When Lu₂O₂(O₂) (space group C2/m, No. 12) is calculated with derived from the study of a defect (r2SCAN, against HSE06's band edges), and from the study of self-trapping (r2SCAN, with the carrier's self-interaction removed), the energy cost of replacing a hole with a proton is -0.42 eV.
When CaBiCrO5 (space group Pbca) is calculated with r2SCAN+U (remark: the magnetic order is undecided), the maximum local magnetic moment is 0.78 μB, the spontaneous magnetization is 0.10 T and the energy advantage of parallel spin alignment over the best alternative arrangement is 1 meV per magnetic atom.
We ran r2SCAN+rVV10 on Ba₄Pd (space group P2/m, No. 10) and found that its ρ_calc is 4.15 g/cm³, its ΔE vs. competing phases is -13 meV atom⁻¹, its E_coh is 2.94 eV per atom and its DOS at the Fermi level is 0.48 per eV per atom.
When a (010)-oriented surface of Mn₃FeGe₂ (space group Amm2, No. 38) is calculated with r²SCAN, the electron work function is 4.30 eV.